Calculated properties

Q: What does r2SCAN+rVV10 give for MoReSe4 in P-6m2 (under 4.5 GPa pressure)?
A: The density of states within about 0.2 eV of the Fermi level is 0.540 states/eV per atom.

Q: What does LDA give for BaSi2 in P6/mmm (remark: doubtful: it includes the strain energy of another functional's geometry)?
A: The energy relative to the Pnma structure is -27.90 meV/atom.

Q: What does PBEsol give for Sb3AgSn in Cm?
A: The energy of formation is 0.13 eV/atom.

Q: What does PBEsol give for ZnLu2O4 in I4/mmm?
A: The density is 9.584 g/cm³, the mean distance to the nearest neighbour is 1.996 Å, the lattice constant a is 3.780 Å, the lattice constant c is 11.62 Å and the mean distance from the Lu site to its first shell of neighbours is 2.076 Å.